Computed values

Q: What does rev-vdW-DF2 give for MoO<sub>2</sub>Cl<sub>2</sub> adsorbed on a bare CoSi<sub>2</sub>(111) slab with a Si-Co-Si surface trilayer (molecular adsorbate, areal density 0.91 nm⁻²) (remark: not checked against measurements; partly dissociated, with a bond stretched by over 18%)?
A: The adsorption energy, defined as E(adsorbate/surface) − E(surface) − E(free adsorbate) is -2.82 eV.

Q: What does r²SCAN give for polar orthorhombic (Pca21) HfO2 with uncompensated vacancies on 3.12% of the O sites (stress-free, Hf32O62 cell, uniform polarization reversal with the polar and spacer layers swapping roles) (remark: not checked against measurements)?
A: The energy of the switched state relative to the initial state, with the dopant sites unchanged is 14.9 meV per formula unit and the spontaneous polarization P<sub>s</sub> (half the switched charge along c) is 52.6 μC/cm².

Q: What does r²SCAN with HSE06 band edges give for interstitial N in zinc-blende AlP (F-43m) (in the growth that favours it most, with chemical potentials relative to the elements of -1.76 eV for N) (remark: a lower state may be missing; the defect may not keep this charge in a larger cell; an unsure finite-size correction; not checked against measurements)?
A: The formation energy in the +3 charge state with the Fermi level at the valence band maximum is 3.18 eV.

Q: What does ωB97X-D3(BJ) give for gaseous Fe(OH)(Me-amd) (name: (N,N'-dimethylacetamidinato)(hydroxo)iron)?
A: The Fe–O interatomic distance is 1.811 Å, the center-to-ligand d<sub>min</sub>(Fe–N) is 2.046 Å, the longest center-to-ligand Fe–N distance is 2.055 Å, the ∠N–Fe–N is 66 °, the N-Fe-O bond angle (min.) is 142 ° and the maximum N-Fe-O angle is 152 °.

Q: What does G₀W₀@r²SCAN + r²SCAN relaxation energies give for a Si dopant on an O site (Si<sub>O</sub>) in Dy<sub>2</sub>O<sub>3</sub> (No. 206) (remark: an unsure finite-size correction; the host's gap may be too narrow; the carriers probably lie mostly on the host's atoms; not converged with the cell's size; not checked against measurements; 4f levels left out)?
A: The transition level (+3/+4) above E<sub>v</sub> is 3.49 eV.

Q: What does harmonic transition-state theory on r²SCAN+rVV10//rev-vdW-DF2 give for the reaction RuCp2* + H* → Ru(Cp)* + CpH* on Ru(10-11) (remark: the same calculation in rev-vdW-DF2 missed its lab check on barriers; the path may rise further; a lower path, on which other bonds change too, may exist; only an estimate, as no saddle converged)?
A: The common logarithm of the rate constant of the forward reaction in s⁻¹ per site, at 200 °C and unit coverages is -3.7, the common logarithm of the rate constant of the forward reaction in s⁻¹ per site, at 300 °C and unit coverages is -0.8, the common logarithm of the rate constant of the forward reaction in s⁻¹ per site, at 400 °C and unit coverages is 1.2 and the log10(k<sub>rev</sub>/s⁻¹) at 300 °C, per site at unit coverages is -22.0.

Q: What does HSE06 on r²SCAN geometries give for a Ga atom (bonded to 5 O; 4.00 Å from the defect) at an O vacancy holding one H (charge +1; as H on metal; the missing O was bonded to 1 Ga and 3 Zn; nearest metals Zn at 1.8 Å, Zn at 1.9 Å, Zn at 2.6 Å, Ga at 3.0 Å and In at 3.4 Å) in InGaZnO<sub>4</sub> in the amorphous phase (remark: such values missed their lab check; a learned potential made the glass; the sign means little, as η is near 1)?
A: The nuclear quadrupole coupling constant C_Q of ⁷¹Ga is 11.2 MHz.

Task: estimate the r²SCAN+rVV10 result for the band of the O-H stretch of weakly hydrogen-bonded OH bonded to Si (the lower in wavenumber of 2 such; one mode per cell) at the reacting site after the step O-H* + HfCl4 → O-HfCl3* + HCl on hydroxylated (101) face of α-cristobalite SiO<sub>2</sub> with 4.9 OH nm⁻² present as single silanols (1.6 nm² surface cell) (remark: not checked against measurements; the product may have lower forms).
Answer: IR band intensity per simulation cell (electric field along the surface normal) 110 km/mol

Q: What does HSE give for a W vacancy in a stack of orthorhombic Hf0.5Zr0.5O2 between W(001) electrodes (at interface 1, in the electrode monolayer next to the oxide, with 2 Hf–defect and 8 W–defect bonds, 7.5×10¹³ cm⁻²) (remark: one site in one model; the defect moves or rebonds away from this site; only its sign was checked against measurements)?
A: The change in electron barrier height, ΔΦ<sub>B</sub>,n (positive = higher EWF) is 0.29 eV.

Task: estimate the r²SCAN-D4//ωB97X-D3(BJ) result for Cl-atom loss on electron ionization of gaseous InCl<sub>2</sub>(OSiH<sub>3</sub>) (products: InCl(OSiH<sub>3</sub>)⁺ + Cl + 2 e⁻) (remark: not checked against measurements).
Answer: thermochemical reaction threshold ΔE(0 K) 11.63 eV

Q: What does r²SCAN with HSE06 band edges give for Au on Ti's site in anatase TiO2 (I41/amd) (remark: a charge may not be stable)?
A: The zero-phonon energy for hole capture at a centre of charge 0 is 2.05 eV, the d<sub>FC</sub> (hole capture, initial charge state 0) is 0.81 eV, the mean phonon energy of the q → q + 1 hole-capture transition with q = 0 is 72 meV, the Huang–Rhys factor (lower bound) for hole capture in the 0 charge state is 11.3, the classical hole capture barrier from the configuration coordinate diagram (initial charge 0) is 0.47 eV and the PL FWHM (300 K, hole capture, initial charge 0) is 0.60 eV.

Q: What does r²SCAN give for Lu<sub>3</sub>Ni<sub>7</sub>B<sub>2</sub> (No. 194) (r2SCAN lattice parameters and atomic positions)?
A: The ρλ along the a axis at constant λ is 23.8 ×10⁻¹⁶ Ω m², the resistivity–mean free path product for transport along c, constant-λ approximation is 12.3 ×10⁻¹⁶ Ω m² and the resistivity × mean free path (constant MFP, based on direction-averaged conductivity) is 18.1 ×10⁻¹⁶ Ω m².